At the DFT-r2SCAN level, WCr2Al [Imm2, #44] shows a heat of formation of -0.01 eV/atom.
At the DFT-r2SCAN level, Sc3Mg4In [Immm, #71] shows a heat of formation of -0.16 eV/atom.
According to r2SCAN+rVV10, Ba3TeS2 [Immm, #71] has a heat of formation of -2.29 eV/atom.
According to DFT-r2SCAN, Rh2CdIn [Fm-3m] has a heat of formation of -0.39 eV/atom.
At the DFT-r2SCAN level, Hf4CuSi3 [Pmm2, #25] shows a heat of formation of -0.72 eV/atom.
According to DFT-r2SCAN, BaPdPtZn [R3m, #160] has a heat of formation of -0.68 eV/atom.
At the DFT-r2SCAN level, YNb2Ga2 [I4/mmm, #139] shows a heat of formation of -0.45 eV/atom.
At the DFT-r2SCAN level, Na2Mn2TiS6 [C2/m, #12] shows a heat of formation of -1.24 eV/atom.